First-principles data

lone Co adatom on the Ga-alloyed Ta(110) surface, with Ga in 25% of top-layer sites; r2SCAN+rVV10 (remark: the added element's arrangement is assumed); shortest interatomic distance to Ga at the equilibrium adsorption site (lowest in energy): 2.36 Å; vertical distance above the outermost atom of the clean surface, at the minimum-energy site: 1.29 Å; Bader partial charge at the energetically preferred site: -0.60 e; adatom local spin magnetic moment, magnitude, by Hirshfeld analysis at the energetically most favorable site: 1.58 μ_B